AgAlS2 [P3m1] was studied in AM05 (remark: doubtful), where its electron effective mass m* equals 0.38 m0.

Within vdW-DF-cx, Ba₂ZrTiO₆ [Pmm2] (+1% biaxial strain in the (010) plane, other dimensions held) is found to have an electron effective mass m* of 0.71 m0.